Calculations on CsZnScF6 (No. 149) with r2SCAN+SOC yield a formation enthalpy of -3.45 eV/atom.
With r²SCAN, we obtain for LaCuSi2 (No. 166) a formation enthalpy of -0.50 eV/atom.